Calculated properties

Calculations on one C atom captured by the Hf monovacancy in HfN (Fm3̄m, cubic) with PBEsol on rescaled r2SCAN geometries (remark: not checked against measurements) yield a log10 of the vacancy concentration per host atom required to trap 50% of the C at 100 °C of -11.4, a log10 of the vacancy concentration per host atom required to trap 50% of the C at 400 °C of -6.3 and a log10 of the vacancy concentration per host atom required to trap 50% of the C at 800 °C of -3.9. With RPBE on rescaled r2SCAN geometries, we obtain for one C atom captured by the Si monovacancy in VSi₂ (P6₂22, hexagonal) (remark: not checked against measurements) a log10 of the vacancy concentration per host atom required to trap 50% of the C at 100 °C of -24.8, a log10 of the vacancy concentration per host atom required to trap 50% of the C at 400 °C of -14.4 and a log10 of the vacancy concentration per host atom required to trap 50% of the C at 800 °C of -9.7. Calculations on C trapped at a vacancy of Al in Ni2Al3 (P-3m1) (the lowest of the inequivalent Al sites) with r²SCAN (remark: not checked against measurements) yield a log10 of the vacancy concentration per host atom required to trap 50% of the C at 800 °C of -8.4.